| Compound | Space group | Theory | Result |
|---|---|---|---|
| orthorhombic MgWB4 | Cmmm, #65 | r²SCAN | share of sunlight that a flat surface absorbs 56 %; plasmonic quality −ε1/ε2 at 633 nm 0.00; reflectance at 633 nm 45 %; transmittance of daylight through a film 10 nm thick 26 % |
| cubic Li2PdGa | F-43m, #216 | r²SCAN | share of sunlight that a flat surface absorbs 17 %; plasmonic quality −ε1/ε2 at 633 nm 4.02; reflectance at 633 nm 89 %; transmittance of daylight through a film 10 nm thick 55 %; contrast of the reflectance between polarisations at 633 nm 0 points; ratio of the second-greatest to the greatest of the three principal plasma energies 1 |